Computed values

## RbNiRhS3 [P21/m]
r²SCAN results
max. atomic-sphere spin moment ms: 1.04 Bohr magnetons

## Sc3Pd3Al2 [P63/mcm]
r²SCAN results
DOS(EF): 0.65 per eV per atom

## tetragonal ScAu₂Al₂ [I4/mmm]
r²SCAN results
DOS(EF): 0.56 per eV per atom

## Ti6MnGa2 [P-62m]
r²SCAN results
Ti 3d projected DOS at the Fermi level (states/eV per Ti atom): 1.05
Mn 3d projected DOS at the Fermi level (states/eV per Mn atom): 0.54
Ga 4s projected DOS at the Fermi level (states/eV per Ga atom): 0.016
Ga 4p projected DOS at the Fermi level (states/eV per Ga atom): 0.29

## monoclinic MgNi(TeO₃)₂ [C2/c]
r2SCAN+U results
distance to the convex hull: 138 meV per atom
ρ: 5.80 g cm⁻³
E_form (SOC): -1.472 eV per atom

## orthorhombic lanthanum oxynitrate [Pmmn]
r²SCAN results
number of 2p electrons per oxygen atom in filled states: 4.5
occupied O 2p band centre relative to the VBM: -2.67 eV

## tetragonal FeNi₂ZnC [P4/mmm]
r²SCAN results
spectral width of the indefinite-permittivity range: 0.00 eV
mean interband ε″ (800–2500 nm): 35

## monoclinic Na₃NpO₄(OH)₂·2H₂O [P2₁/c]
r²SCAN results
shear modulus μ: 16.9 GPa
Young's modulus E: 44.0 GPa
Poisson ratio (ν): 0.30
ρ: 3.87 g cm⁻³
bulk modulus (K): 35.9 GPa
Ranganathan–Ostoja-Starzewski anisotropy index: 0.54